Crystal & Case & Method & Remark & CBM depth below vacuum [eV] \\
\hline
Au$_{2}$SO$_{4}$ & atomically thin sheet & PBE+D3(BJ)-ATM & - & 4.15 \\
HfSnS$_{4}$ & atomically thin sheet & r2SCAN & - & 6.18 \\
AsP & atomically thin sheet, in-plane ε$_{xx}$ = ε$_{yy}$ = +0.75% & rSCAN & - & 3.95 \\
ScTeCl & atomically thin sheet & PBE & doubtful & 3.84 \\
ordered In$_{0.5}$Ga$_{0.5}$Te & atomically thin sheet & LDA & doubtful & 4.14 \\
PbSnO$_{2}$ & atomically thin sheet, uniaxial strain ε$_{yy}$ = +2%, y in-plane and ⊥ shortest lattice vector & optB88-vdW & - & 2.54 \\
CaH$_{2}$O$_{2}$ & atomically thin sheet, in-plane ε$_{xx}$ = ε$_{yy}$ = +0.75% & revPBE+D3(BJ) & - & 1.14 \\
MgCl$_{2}$ & atomically thin sheet & PBEsol & - & 2.17 \\
BiSbS$_{3}$ & atomically thin sheet & PBE & - & 5.28 \\
TiPtS3Se & sheet & LDA & doubtful & 5.37 \\
GeSb$_{2}$Te$_{4}$ & atomically thin sheet & r2SCAN & - & 4.06 \\
SnBiSbS$_{4}$ & atomically thin sheet & HSE06 & doubtful & 5.09 \\
Ge$_{2}$CO$_{2}$ & atomically thin sheet, in-plane ε$_{xx}$ = ε$_{yy}$ = -1.5% & PBE0@PBE & - & 4.88 \\
SnS$_{2}$ & atomically thin sheet & HSE06@PBE & - & 4.93 \\
BiAsSe$_{2}$Te & atomically thin sheet, in-plane ε$_{xx}$ = ε$_{yy}$ = +1% & LDA & doubtful & 5.42 \\
Hf$_{4}$ZrSnS$_{12}$ & atomically thin sheet & PBEsol & - & 5.71 \\
SnPt3S2Se6 & sheet, +1.6% uniaxial strain along a shortest lattice vector & PBE & - & 4.56 \\
GeSb$_{2}$S$_{4}$ & atomically thin sheet & PBE & doubtful & 6.00 \\
InS & atomically thin sheet & r²SCAN+D4 & - & 4.33 \\
ordered In$_{0.5}$Ga$_{0.5}$Se & atomically thin sheet, in-plane ε$_{xx}$ = ε$_{yy}$ = +2% & PBE+D3(BJ) & - & 4.13 \\
ordered W$_{0.5}$Mo$_{0.5}$Se$_{2}$ & atomically thin sheet & LDA & - & 3.91 \\
HfSSe & atomically thin sheet, in-plane ε$_{xx}$ = ε$_{yy}$ = +1.6% & PBEsol & - & 5.16 \\
BSb & atomically thin sheet & r2SCAN & - & 4.21 \\
As$_{2}$Se$_{3}$ & atomically thin sheet & WC & - & 4.41 \\